- C5Hf2Ta4 (C2/m, monoclinic), substitutional silicon on the carbon site (Si_C) (next to 6 Hf), 1 in 15: PET-OMAD-S (machine-learned potential) ΔE_sub 1.20 eV
- As4HgMgSi2 (I-4, tetragonal), substitutional tin on the arsenic site (Sn_As), 1 in 20: PET-OMAD-S (machine-learned potential) ΔE_sub 1.21 eV
- Se5Ta2Te3W2 (P1, triclinic), neutral tungsten vacancy (V_W) (next to 3 Se and 3 Te), 24-atom cell: rev-vdW-DF2 DOS near E_F (about ±0.4 eV) 0.444 states/eV per atom
- Cu4Pd8Y (C2/m, monoclinic), neutral copper vacancy (V_Cu), 26-atom cell: r²SCAN DOS near E_F (about ±0.4 eV) 0.818 states/eV per atom
- GeSi5Ta3(001) surface (C2, monoclinic), 19.8 Å film: rev-vdW-DF2 (remark: doubtful: it includes the strain energy of another functional's geometry) surface energy σ 2.62 J/m²
- PtRu6Ta5(001) surface (Immm, orthorhombic), 12.7 Å film: optPBE-vdW (remark: doubtful: it includes the strain energy of another functional's geometry) surface energy σ 2.71 J/m²
- TaNiP (Pnma), (100) surface, 9.1 Å film: HSE06 (remark: doubtful: it includes the strain energy of another functional's geometry) surface energy σ 2.71 J/m²
- Al4Mn5Ta (P4/mmm, tetragonal): PBEsol (remark: without LO-TO splitting) ω_max(Γ) 338 cm^-1
- Ge2TiZr2 (P4/mbm, tetragonal), neutral zirconium vacancy (V_Zr), 30-atom cell: PBEsol DOS near E_F (about ±0.4 eV) 0.846 states/eV per atom
- H2ILa (P-3m1, trigonal), sheet, 2 layers: r²SCAN+D3(BJ)+SOC directional harmonic mean hole mass ⟨1/m_h*⟩⁻¹ 1.403 m0
- AlLa2Mg (P4/mmm, tetragonal): PET-MAD-S 1.6 (machine-learned potential) (remark: doubtful: it relaxed to a cell whose proportions differ from the given one's by over 8%) average volume per atom 29.7 Å3/atom
- CMo2Si (P-6m2, hexagonal): TASK DOS near E_F (about ±0.4 eV) 0.437 states/eV per atom
- Sc4O5 (I4/m), (001) surface, 6.5 Å film: MACE-MPA-0 (machine-learned potential) surface energy σ 0.53 J/m²
- Al3N4Sc (Amm2, orthorhombic), substitutional phosphorus on the nitrogen site (P_N) (next to 4 Al), 1 in 32: DD-RSH-CAM computed largest energy gap near the Fermi level 4.035 eV, computed energy gap between occupied and unoccupied states 4.035 eV
- Ge2PbSr2(100) surface (Cmmm, orthorhombic), 6.0 Å film: PBEsol electron work function 3.41 eV
- InSbS3 (C2/m): LDA directional harmonic mean hole mass ⟨1/m_h*⟩⁻¹ 0.795 m0